{"formula": "W2TiRuIr4", "sg": "Pmm2, No. 25", "case": "(1+1) SL", "xc": "GGA-PBEsol", "average distance between Ti and its 12 nearest neighbours [Å]": 2.743}